Computed values

formula & space group & system & functional & workfunction [eV] \\
\hline
(112)-oriented Mg1 P1 Pt5 surface & P4/mmm, tetragonal & - & DFT (r2SCAN) & 5.1 \\
Ir3InGa2 & P-3m1 & (01-11) surface & DFT (r2SCAN) & 4.7 \\
(10-10)-oriented K1 Pt5 surface & P6/mmm, hexagonal & - & DFT (r2SCAN) & 3.2 \\
(210)-oriented Hf2 Ni2 Pd1 surface & P4/mbm, tetragonal & NSP calculation & DFT (r2SCAN) & 4.3 \\